Calculations on K<sub>2</sub>H<sub>2</sub>I<sub>3</sub>Br in P3m1 with HSE06+BSE yield a binding energy of the lowest direct exciton of 1.484 eV, an energy of the lowest bright exciton of 3.754 eV and a refractive index at 589 nm with excitons of 1.978.

With HSE06+BSE, we obtain for Cu<sub>2</sub>ScLaO<sub>4</sub> in P-3m1 (remark: doubtful) a binding energy of the lowest direct exciton of 0.527 eV, an energy of the lowest bright exciton of 3.050 eV and a refractive index at 589 nm with excitons of 2.453.